DFT results

Rb2K3OsO6 (#12) | r2SCAN meta-GGA | EFG tensor eigenvalue V_zz for Os 17.6 ×10²¹ V/m² | η of the EFG at Os 0.07 | magnitude of C_Q(Os) 366 MHz | highest NQR transition frequency for Os 183 MHz
Zr5TiAu2 (#115) | r2SCAN meta-GGA | EFG tensor eigenvalue V_zz for Au -1.61 ×10²¹ V/m² | η of the EFG at Au 0.20